Calculated properties

[v2-sregTM] Au2Cu8Ge, (100)-oriented film, roughly 13 angstroms thick, using the ordered phase's crystallographic axes, outermost gold atoms replaced by mercury: vacuum work function = 4.74 eV
[r2SCAN meta-GGA] La2YNi2B2N3 [I4/mmm], (100) surface, 5.5 Å film: specific surface energy = 1.75 J/m²
[BEEF-vdW] K2W2O7(010) slab [P21/c], 13.7-Å-thick slab: electron affinity = 3.14 eV
[HSE06 hybrid DFT] BeZn2SSe2(100) slab [Imm2], 3.8-Å-thick slab: mean NN distance = 2.199 Å, z_max − z_min of the slab's atomic positions = 3.360 Å, shortest interatomic contact = 1.982 Å
[DFT-LDA] ScIr2Ga4 [R-3m]: mean density of states in a window of roughly ±0.4 eV centred on E_F = 0.457 states/eV per atom
[BLYP] Sc3Au2CuZn3 [P31m]: mean density of states in a window of roughly ±0.4 eV centred on E_F = 0.707 states/eV per atom
[r2SCAN+rVV10] PbClI(100) slab [P4/nmm], 9.5-Å-thick slab: E_vac − E_VBM = 6.69 eV
[N12-SX] PtGeS(100) slab [Pca21], 8.8-Å-thick slab: calculated minimum direct band gap = 0.664 eV